Simulation summary

* Al3 In1 N1 Sb3 [Pmm2]: SOGGA11 lowest optical phonon at the zone centre (negative if imaginary) -26.78 cm⁻¹
* YTaO4 [P-4m2]: DFT (PBEsol) lowest optical phonon at the zone centre (negative if imaginary) -163.2 cm⁻¹, mean electronic relative permittivity 5.921, long-wavelength refractive index (mean over directions) 2.433, birefringence (extraordinary less ordinary index) -0.263
* Ir1 Mo2 O6 [P-3m1]: hybrid DFT (HSE06) (remark: not the ground state) lowest optical phonon at the zone centre (negative if imaginary) 154.8 cm⁻¹
* ScNbRuIn [P4mm]: PET-MAD-S 1.6 (machine-learned potential) lowest optical phonon at the zone centre (negative if imaginary) 87.88 cm⁻¹
* Ge1 O4 Sc6 Sn1 [C2/m]: SevenNet-l3i5 (machine-learned potential) lowest optical phonon at the zone centre (negative if imaginary) -70.37 cm⁻¹
* SrSi2-type BaSi2, +1.5% isotropic strain within the (001) plane: DFT (PBEsol) lowest optical phonon at the zone centre (negative if imaginary) 54.27 cm⁻¹
* Nd2Ru2Al2C [C2/m]: PET-OMat-S (machine-learned potential) lowest optical phonon at the zone centre (negative if imaginary) 95.09 cm⁻¹
* Al4 Ba1 Se7 [C2/c]: MACE-MPA-0 (machine-learned potential) lowest optical phonon at the zone centre (negative if imaginary) 21.09 cm⁻¹
* Al4 Ni2 Pt1 Ru1 [Amm2]: MACE-MPA-0 (machine-learned potential) lowest optical phonon at the zone centre (negative if imaginary) 94.74 cm⁻¹
* Gd1 La6 Se8 [Fm-3m]: DFT (PBEsol) lowest optical phonon at the zone centre (negative if imaginary) 64.59 cm⁻¹
* Ga1 In3 P1 Sb3 [Pm]: PET-MAD-S 1.6 (machine-learned potential) lowest optical phonon at the zone centre (negative if imaginary) 42.61 cm⁻¹
* C15 ScNi2: DFT (PBEsol) lowest optical phonon at the zone centre (negative if imaginary) 112.7 cm⁻¹